## wurtzite ZnO [P63mc], Ga on Zn's site next to N on O's site, charge +1, spin 1/2, about Cs symmetry, nucleus: O with 4 Zn at 1.97 to 1.99 Å, 3.13 Å from the atom with the most spin, mean of 2 alike
r2SCAN on HSE06 geometries results
remark: in a test radical the isotropic part was over 25% off the all-electron value
isotropic ¹⁷O hyperfine coupling a: -10.0 MHz
axial ¹⁷O hyperfine coupling b (A∥ = a + 2b): -8.05 MHz

## HfN [#225]
DFT (r2SCAN) results
remark: not checked against measurements
bulk ballistic conductance per area at 300 K (along [001]): 1.07 ×10¹⁵ S/m²

## CoCl₂* dissociation to CoCl* and Cl* on the Co/Si-terminated CoSi(100) surface at a preadsorbed H coverage of 15.4 nm⁻², periodic surface cell of 1.17 square nanometres
harmonic transition-state theory on rev-vdW-DF2 results
remark: this method missed its lab check on clean surfaces' barriers; the barrier may be too high, as the path starts above the reactants' lowest state
log10 of the forward rate constant in s⁻¹ (200 °C): 3.0
log10 of the forward rate constant in s⁻¹ (300 °C): 4.8
log10 of the forward rate constant in s⁻¹ (400 °C): 6.0
log10 of the reaction probability per collision from the gas (300 °C, if the layer doesn't block it): 0.0

## Pt [Fm-3m], Ti on Pt's site at the coherent twin boundary on (111)
DFT (r2SCAN) results
remark: this method missed its lab check; the reference site may not be converged
change in the fault energy per 1% of sites (estimated for a dilute random solution): -3.2 mJ/m²